First-principles data

superlattice of alternating (110) layers of perovskite CaTiO3 and CaZrO3, 1/1 cation-layer repeat, stress σ = 0, SG P21/c, axes apc ≤ bpc / PBEsol on r2SCAN+rVV10 geometries (remark: not checked against measurements) / mean Born effective charge of Ti along a 6.00 e / mean Born effective charge of Ti along b 5.85 e / mean Born effective charge of Ti along c 5.02 e / mean Born effective charge of O along a -2.85 e / mean Born effective charge of O along b -2.82 e / mean Born effective charge of O along c -2.61 e